Crystal & Case & Method & Remark & Total energy minus that of the polar form [meV per 8-atom cell] \\
\hline
NbOI2-type NbOCl2 monolayer & non-polar counterpart constrained to the polar unit cell, with +1% strain applied biaxially & PBEsol & not checked against measurements & 81.91 \\